m-hafnia, nearest-neighbor Sc$_{\mathrm{Hf}}$–Cu$_{\mathrm{i}}$ pair, charge +1, spin 1/2, about C1 symmetry, nucleus: O with 1 Cu at 1.90 Å, 2 Hf at 2.10 to 2.17 Å and 1 Sc at 2.22 Å, 1.9 Å from the atom with the most spin | DD-PBE0 on HSE06 geometries | isotropic ¹⁷O hyperfine coupling a -32.7 MHz | axial ¹⁷O hyperfine coupling b (A∥ = a + 2b) -16.9 MHz | quadrupole coupling eQVzz/h of ¹⁷O -3.47 MHz | net spin on the atom (in its Voronoi cell) 0.094 electrons
alpha-aluminum oxide, nearest-neighbor Ga$_{\mathrm{Al}}$–Ga$_{\mathrm{Al}}$ pair, charge -1, spin 1/2, about C1 symmetry, nucleus: O with 3 Al at 1.81 to 1.93 Å, 2.27 Å from the atom with the most spin | hybrid DFT (HSE06) (remark: this charge is never the stable one) | isotropic ¹⁷O hyperfine coupling a -59.1 MHz | axial ¹⁷O hyperfine coupling b (A∥ = a + 2b) -5.81 MHz | quadrupole coupling eQVzz/h of ¹⁷O 2.39 MHz | field-gradient asymmetry η 0.72 | net spin on the atom (in its Voronoi cell) 0.043 electrons | net s spin on the atom (in its PAW sphere) 0.006 electrons
baddeleyite (zirconium dioxide), Ni$_{\mathrm{Zr}}$ center, charge 0, spin 1, about C1 symmetry, nucleus: O with 1 Ni at 1.87 Å and 2 Zr at 2.06 to 2.14 Å, 1.87 Å from the atom with the most spin | DD-PBE0 on HSE06 geometries (remark: a lower, rearranged state exists) | isotropic ¹⁷O hyperfine coupling a -3.96 MHz | axial ¹⁷O hyperfine coupling b (A∥ = a + 2b) 2.40 MHz | quadrupole coupling eQVzz/h of ¹⁷O -5.72 MHz | net spin on the atom (in its Voronoi cell) -0.021 electrons